DFT results

With ωB97X-D3(BJ), we obtain for gas-phase ligand exchange between Ir(acac)(CO)2 and SiH2I2 forming IrI(CO)2 and SiH2IOC(CH3)(CHC(CH3)(O)) (acac: acetylacetonate) a transition-state entropy at 298 K and 1 bar (relative to the separated reactants, singlet path, step 1 of 2) of -181.6 J/(mol K) and a zero-point contribution to the transition-state enthalpy (relative to the separated reactants, singlet path, step 1 of 2) of 0.7 kJ/mol.
With r2SCAN-D4/SMD//B3LYP-D4, we obtain for the aqueous cleavage of the Si-O bond of Si(CH3)3-OSi(OH)3 (a cluster model of a silylated oxide or low-k film) by water (helped by HF) (explicit solvation by 3 extra waters, 1 molar etchant, direct channel, not via an adduct) (remark: this method missed its lab check) a Gibbs energy of the reactant complex relative to the separated reactants (25 °C) of 11.8 kJ/mol, a Gibbs energy of the transition state relative to the separated reactants (Si-O forms, Si-O breaks and H transfer, 25 °C) of 103.3 kJ/mol and a Gibbs energy of the product complex relative to the separated reactants (25 °C) of 27.4 kJ/mol.
Calculations on the asymmetric Σ17 61.9° (1 -5 5)/(-7 -1 1) GB in fluorite-type CoSi2 with interstitial O (site 26 of 77, sorted from most to least stable with an ML potential, 0.99 solute atoms nm⁻²) with LAK + Landauer transport (remark: the same calculation in r2SCAN missed its lab check on pure metals' clean boundaries; may depend on the cell's size; may not be converged) yield a specific resistance added to the clean boundary's of 0.080 fΩ m², a specific resistance of 3.16 fΩ m², a mean electron reflection probability (incident from the (1 -5 5) grain) of 71.6 %, a mean electron reflection probability (incident from the (-7 -1 1) grain) of 71.2 % and a Landauer conductance per area of 0.2257 ×10¹⁵ S/m².
With optB88-vdW//rev-vdW-DF2, we obtain for CH3OH on acac-precovered Rh(111) (1.9 acac/nm²) (1.57 nm² cell, acac: acetylacetonate) (remark: the same calculation in rev-vdW-DF2 missed its lab check on clean surfaces) an adsorption energy (negative if bound) of -1.04 eV.
Calculations on platinum substituting for germanium in zinc-blende GeSi [F-43m, #216] (modeled as ordered, uncharged defects at 1E20/cm³) with r2SCAN + T-matrix and Boltzmann transport (remark: this method missed its lab check; rough, as its electronic state depends on the k-points; the real, disordered material conducts heat much less well; rough, as an atom is too loosely held to be harmonic) yield a mean phonon-defect scattering rate from the force-constant change alone (0.5 THz) of 31 ns⁻¹, a mean phonon-defect scattering rate from the force-constant change alone (1 THz) of 150 ns⁻¹, a mean phonon-defect scattering rate from the force-constant change alone (1.5 THz) of 51 ns⁻¹, a mean phonon-defect scattering rate from the force-constant change alone (2 THz) of 38 ns⁻¹, a mean phonon-defect scattering rate from the force-constant change alone (3 THz) of 60 ns⁻¹ and a mean phonon-defect scattering rate from the force-constant change alone (4 THz) of 71 ns⁻¹.
Calculations on the gas-phase dissociation Ni(O)H → NiH + O with r2SCAN-D4//ωB97X-D3(BJ) (remark: not checked against measurements; a ground state's spin is unsure) yield a bond dissociation energy at 0 K of 3.54 eV.
Calculations on substitutional phosphorus next to substitutional phosphorus in germanium (at the measured lattice, charge 0, atom: P with 3 Ge at 2.33 to 2.35 Å and 1 P at 2.91 Å, part of the defect) with r2SCAN ΔSCF (remark: such values missed their lab check, which had only other elements; one k-point can split like atoms by about 0.3 eV) yield a core-level P 2p binding-energy shift (relative to P on Ge's site at charge +1) of -1.36 eV, an initial-state part of the P 2p shift (relative to P on Ge's site at charge +1) of -1.36 eV and a final-state (screening) part of the P 2p shift (relative to P on Ge's site at charge +1) of 0.00 eV.
Calculations on the conversion of Al(N(CH3)2)3* and IrCl(CO)3* into Al(N(CH3)2)3Cl* and Ir(CO)3* on aluminum/iridium-terminated IrAl(110) with r2SCAN+rVV10//rev-vdW-DF2 (remark: this method puts whole depositions too far uphill) yield a reaction energy (each species adsorbed separately) of -0.54 eV.
With r²SCAN, we obtain for Zr on Hf's site next to a vacancy of O in monoclinic HfO2 [P21/c] (charge +2, on the O site with 3 Hf at 2.04 to 2.14 Å, atom: O with 2 Hf at 2.03 to 2.15 Å and 1 Zr at 2.12 Å, 2.1 Å from the defect) a Bader charge of O (ground state) of -1.32 e and a change in the Bader charge of O (from the perfect crystal) of -0.03 e.
With r²SCAN, we obtain for 3C-SiC (F-43m) with B on 6.25% of the Si sites (3.0×10²¹ cm⁻³) (periodic array of neutral dopants, at the undoped r2SCAN lattice, no spin-orbit coupling) (remark: not checked against measurements) a Fermi level below the valence band edge (undoped host with as many holes in jellium) of 0.261 eV.
Calculations on single Ti atom on unsupported 1H-phase MoSe2 monolayer with one substitutional O at an upper-face Se site (adsorbed state for incidence from below) with r2SCAN+rVV10 (remark: this method missed its lab check) yield a height above the sheet's mid-plane of -3.14 Å.
Calculations on the C primary knock-on atom (PKA) in cubic carbon [Fd-3m, #227] (PKA coordinated by 4 C, 184-atom supercell, 0 K, recoil direction [-0.04 -0.73 1], 35° from the direction to a bonded neighbor, impact parameter 0.4 Å with the C atom 2.5 Å ahead) with r2SCAN molecular dynamics (remark: not checked against measurements) yield an energy stored in the relaxed damage (after a recoil of 27.1 eV) of 7.43 eV, an energy stored in the relaxed damage (after a recoil of 29.7 eV) of 7.43 eV and an energy stored in the relaxed damage (after a recoil of 61.6 eV) of 19.04 eV.